DFT results

Within PBEsol, ordered InSb₀.₇₅As₀.₂₅ in P4̄3m, No. 215 is found to have a longitudinal speed of sound in a polycrystal of 3.578 km/s, a transverse speed of sound in a polycrystal of 1.895 km/s and an elastic Debye temperature of 196.6 K.

Within PBE, the tantalum tungsten carbide Ta₃WC₂ in P3m1, No. 156 is found to have a density of states within about 0.2 eV of the Fermi level of 0.298 states/eV per atom.

ordered ZnS₀.₅Te₀.₅ in R3m, No. 160 ((0001) biaxial strain, ε = +0.75%) was studied in PBEsol, where its volume equals 24 Å³ per atom.

Within r2SCAN+D3(BJ), the rubidium nitride RbN₃ in P4/mmm, No. 123 ((100) biaxial strain, ε = +1.5%) is found to have an energy relative to the unstrained cell of 1.186 meV/atom and a mean in-plane stress, positive in tension of 0.910 GPa.

Zn₂HgSSe₂ in I4̄m2, No. 119 was studied in Stillinger-Weber (force field), where its bulk modulus equals 69 GPa.

Within PBEsol, In₂Ni intermetallic in I4/mcm, No. 140 (using the Zr₂Ni cell parameters) is found to have a resistivity at 300 K of 8 μΩ cm.

Within PET-OMAD-S (machine-learned potential), ScInGaN3 in P3m1 is found to have an energy of formation of -0.7 eV per atom.

the indium phosphide InP (uniaxial strain ∥ [001]: -0.75%) was studied in PBEsol, where its lowest optical phonon at the zone centre (negative if imaginary) equals 295.4 cm⁻¹, its mean lattice thermal conductivity at 300 K equals 63.10 W/(m K), its lattice thermal conductivity across the c axis at 300 K equals 63.02 W/(m K), its lattice thermal conductivity along the c axis at 300 K equals 63.25 W/(m K) and its mean lattice thermal conductivity at 300 K with a single isotope of each element equals 63.75 W/(m K). Experiment gives unstrained InP (F-43m) a thermal conductivity of 66 W/(m K) (single crystal). Experiment gives unstrained InP (zincblende, F-43m) a thermal conductivity of 0.7 W/(cm K) (300 K).